Hf₂NbC₃(001) surface in #139 (film thickness 6.8 Å) was studied in PBEsol, where its γ_surf equals 1.93 J m-2.

The (110) surface of SrTl in Pm-3m (17.0 Å film) was studied in PBEsol, where its γ_surf equals 0.57 J m-2.

Within HISS, Rh₂PtIn(100) surface in #139 (film thickness 4.0 Å) (remark: doubtful: it includes the strain energy of another functional's geometry) is found to have a γ_surf of 1.90 J m-2.

The (101) surface of IrRh4Al5 in P4/mmm (11.7 Å film) was studied in HSE03 (remark: doubtful: it includes the strain energy of another functional's geometry), where its γ_surf equals 2.76 J m-2.

Within HSE06, IrCo(10-11) surface in #166 (film thickness 4.5 Å) (remark: doubtful: it includes the strain energy of another functional's geometry) is found to have a γ_surf of 2.41 J m-2.

TiVS₃(100) surface in #11 (film thickness 11.4 Å) was studied in BEEF-vdW (remark: doubtful: it includes the strain energy of another functional's geometry), where its γ_surf equals 0.78 J m-2.

The (100) surface of Y2IrSi2 in P4/mbm (6.4 Å film) was studied in HSE06 (remark: doubtful: it includes the strain energy of another functional's geometry), where its γ_surf equals 1.67 J m-2.

Y₂RuCo(110) surface in #225 (film thickness 14.1 Å) was studied in HSE12s (remark: doubtful: it includes the strain energy of another functional's geometry), where its γ_surf equals 1.71 J m-2.

Within PBEsol+D3, the (100) surface of Ga4AlN3P2 in C2 (7.7 Å film) (remark: doubtful: it includes the strain energy of another functional's geometry) is found to have a γ_surf of 1.99 J m-2.

The (11-20) surface of CuCrS2 in R3m (3.5 Å film) was studied in SCAN (remark: doubtful: it includes the strain energy of another functional's geometry), where its γ_surf equals 0.66 J m-2.

Within HSE06, ordered Mg₀.₂Cd₀.₄Zn₀.₄S(010) surface in #44 (film thickness 7.9 Å) is found to have a γ_surf of 0.45 J m-2.

Within LAK, the (010) surface of Pb4AsI5 in C2/m (8.9 Å film) (remark: doubtful: it includes the strain energy of another functional's geometry) is found to have a γ_surf of 0.20 J m-2.

Within PBEsol, La₂ZnSi(010) surface in #11 (film thickness 8.2 Å) is found to have a γ_surf of 1.07 J m-2.

Within LDA, vanadium tetraphosphide(001) surface in #15 (film thickness 8.1 Å) (remark: doubtful: it includes the strain energy of another functional's geometry) is found to have a γ_surf of 1.27 J m-2.

Within optPBE-vdW, MgY₂Sc(110) surface in #123 (film thickness 12.4 Å) is found to have a γ_surf of 1.04 J m-2.

Within PBEsol, ordered InSe₀.₅S₀.₅(110) surface in #31 (film thickness 7.6 Å) is found to have a γ_surf of 0.25 J m-2.

Within HSE06, Au₅Ag₆Sn(001) surface in #71 (film thickness 12.3 Å) (remark: doubtful: it includes the strain energy of another functional's geometry) is found to have a γ_surf of 0.93 J m-2.

V₃Rh₂(101) surface in #139 (film thickness 8.6 Å) was studied in WC (remark: doubtful: it includes the strain energy of another functional's geometry), where its γ_surf equals 3.18 J m-2.

The (100) surface of Hf2TaSi2 in P4/mbm (10.2 Å film) was studied in HSE06 (remark: doubtful: it includes the strain energy of another functional's geometry), where its γ_surf equals 2.87 J m-2.

Within r2SCAN, ordered In₀.₅Al₀.₅P₀.₅Sb₀.₅(11-20) surface in #160 (film thickness 10.5 Å) is found to have a γ_surf of 0.31 J m-2.

TiPt₇(100) surface in #139 (film thickness 9.7 Å) was studied in MEAM (force field), where its γ_surf equals 2.55 J m-2.

Within HSE12, Ti₂Fe(110) surface in #139 (film thickness 6.3 Å) (remark: doubtful: it includes the strain energy of another functional's geometry) is found to have a γ_surf of 2.56 J m-2.

Within PBEsol, Au₂Ag(001) surface in #139 (film thickness 6.1 Å) is found to have a γ_surf of 1.09 J m-2.

Mg₃Sc₄Hf(110) surface in #123 (film thickness 11.4 Å) was studied in r2SCAN, where its γ_surf equals 1.24 J m-2.